PET-OMat-S (machine-learned potential) run on SnSi [F-43m], Pmm2 order with 100% unlike pairs finished: cell volume per atom = 28 Å³ per atom
PBEsol run on Cu [Fm-3m] finished: length of lattice vector a = 3.558 angstrom, ρ = 9.371 g/cm³, average nearest-neighbor distance = 2.516 angstrom [lab value: a = 3.615 Å (polycrystal, electropolished, commercial-purity copper M1, X-ray diffraction), density = 8.93 g/cm³ (fcc)]